Q: What does r2SCAN ΔSCF give for a hydroxyl's O at interstitial H (charge +1) in amorphous InGaZnO4 (cooled at 3 K/ps) (remark: a learned potential made the glass; without the cell's charged background, about 0.2 eV higher per unit of positive charge; some sites include a lasting rearrangement of the glass)?
A: The ΔBE(O 1s) vs. the defect-free film's O mean, avg. of the 3 sites bonded to 1 In + 1 Zn is 0.98 eV and the ΔBE(O 1s) vs. the defect-free film's O mean, avg. of the 4 sites bonded to 1 In + 2 Zn is 1.30 eV.